First-principles data

| Crystal | Space group | System | Functional | Remark | Ionisation energy [eV] | experiment |
|---|---|---|---|---|---|---|
| CsLiPbSe2 | - | (001)-oriented slab, film thickness ~10 Å, plane indexed on the ordered lattice, Tl replacing the outermost Cs atoms | DFT-r2SCAN | - | 4.86 | - |
| KScSe2 | P-3m1 | (10-10) surface, 13.6 Å film | DFT-PBEsol | - | 4.94 | - |
| ordered PbSe0.5Te0.5 | No. 129 | (101) facet, 8.4-Å-thick slab | DFT-HSE06 | - | 4.69 | - |
| YbCeSe3 | No. 63 | (100) facet, 4.0-Å-thick slab | DFT-HSE06 | - | 5.50 | - |
| copper(I) oxide | No. 63 | (110) facet, 13.1-Å-thick slab | SOGGA | - | 5.26 | Cu2O (Pn-3m): ionisation energy = 5.4 eV |
| NaCoF3 | No. 62 | (001) facet, 10.7-Å-thick slab | HISS | not the ground state | 7.77 | - |
| RbHgTlCl6 | No. 149 | (11-20) facet, 10.2-Å-thick slab | DFT-r2SCAN | - | 7.66 | - |
| BeTlBr3 | No. 12 | (001) facet, 21.7-Å-thick slab | DFT-PBEsol | - | 6.52 | - |
| NaVF4 | P21/c | (001) surface, 7.3 Å film | HISS | - | 7.54 | - |
| Y2SSe2 | No. 71 | (010) facet, 8.4-Å-thick slab | WC | - | 5.36 | - |
| HfPt2Se3Te3 | No. 8 | isolated sheet, 2-layer slab | optB88-vdW | doubtful | 4.78 | - |
| Mo2VSe6 | No. 8 | isolated sheet, 1 monolayer | r2SCAN+rVV10 | - | 5.60 | - |
| SnGeSSe3 | No. 8 | isolated sheet, 2-layer slab | HSE06+D3(BJ) | doubtful | 6.15 | - |
| CuSnBiTe3 | P21/m | (010) surface, 8.5 Å film | BEEF-vdW | - | 4.90 | - |
| Mo2SSe2Te | - | Br substituting for S in a sheet, 25% Br | DFT-r2SCAN | doubtful | 3.94 | - |
| AuBiO2 | P21/m | (110) surface, 9.2 Å film | DFT-r2SCAN | - | 5.91 | - |